compound; space group; case; functional; remark; misfit volume per As solute atom with respect to the pure host [Å^3]
Mo (molybdenum); Im-3m, cubic; ordered alloy with As on 1 of 16 Mo sites, uncharged Mo15As ordered cell, symmetry Pm-3m; r2SCAN meta-GGA; good to about 1 Å³; -1.6